Formula; Symmetry; Method; Calculated band gap [eV]
Bi2Sb6SeSTe10; Pm; PBE0; 0.77